Calculated properties

* Mo((CH3)3CN)2(N(CH3)2)2 adsorbed on Si-terminated tetragonal MoSi2(112) precovered with 4.8 CH3 per nm², 1.65 nm² cell: rev-vdW-DF2 (remark: a rough estimate, and no saddle; the path's top lies elsewhere) energy to press the molecule through the layer, relative to the gas 2.96 eV
* Al(C2H5)3 adsorbed on Al-terminated RuAl(100) precovered with 2.5 Me-amd per nm², 1.61 nm² cell, Me-amd: N,N'-dimethylacetamidinate: r2SCAN+rVV10//rev-vdW-DF2 (remark: a rough estimate, and no saddle; the path's top lies elsewhere) energy to press the molecule through the layer, relative to the gas 0.25 eV
* NbCl5 adsorbed on Si-terminated NbSi2(10-12) precovered with 6.5 CH3 per nm², 1.53 nm² cell: rev-vdW-DF2 (remark: may include a further rebuilding of the surface; a rough estimate, and no saddle; the path's top lies elsewhere) energy to press the molecule through the layer, relative to the gas 0.69 eV
* TaCl5 adsorbed on Al-terminated Al3Ta(110) precovered with 4.3 I per nm², 1.4 nm² cell: RPBE//rev-vdW-DF2 (remark: a rough estimate, and no saddle; the path's top lies elsewhere) energy to press the molecule through the layer, relative to the gas 2.45 eV